Simulation summary

formula & space group & method & K0 [GPa] \\
\hline
hexagonal InYCO & P63mc & PBEsol & 136 \\